Formula, Space group, System, Theory, Remark, Result
AcRu2Ge2, I4/mmm, pair: Ge Ru, "PET-MAD, in a cluster expansion on structures that the potential relaxed and DFT didn't", or higher, order–disorder temperature TOD from a cluster expansion (CE) of ML-potential energies 4000 K; onset temperature of the fully disordered phase (ML-potential cluster expansion) 4000 K
BeSiP2, I-42d, pair: Be Si, "PET-MAD, in a cluster expansion on structures that the potential relaxed and DFT didn't", -, order–disorder temperature TOD from a cluster expansion (CE) of ML-potential energies 1700 K; onset temperature of the fully disordered phase (ML-potential cluster expansion) 1760 K; antisite concentration at 1000 K from a cluster expansion fitted to a machine-learned potential 0.0 %; E_ord (MLIP-CE) 96 meV/atom